Simulation summary

## isolated slab with 5 metal-atom layers built from bulk P42/nmc ZrO2 in the (101) orientation, indexed on a 3.6 × 3.6 × 5.2 Å cell, at +1.5% biaxial strain, bare
r2SCAN+rVV10 results
remark: not checked against measurements; it may have no barrier to the lower form; only metastable
average surface M–O_2c bond length: 2.05 angstrom
average Bader charge of surface O_2c: -1.29 e
average surface M–O_3c bond length: 2.18 angstrom
average Bader charge of surface O_3c: -1.35 e
average surface M–O_4c bond length: 2.22 angstrom
average Bader charge of surface O_4c: -1.33 e

## polar o-phase (Pca21) Hf0.5Zr0.5O2 (010) film with 4 layers of metal ions and vacuum on both sides, polar axis c, Hf and Zr in alternate planes, in-plane lattice relaxed, with areas as cut, bare
r2SCAN+rVV10 results
remark: not checked against measurements
average surface M–O_2c bond length: 1.98 angstrom
average Bader charge of surface O_2c: -1.22 e
average surface M–O_4c bond length: 2.22 angstrom
average Bader charge of surface O_4c: -1.37 e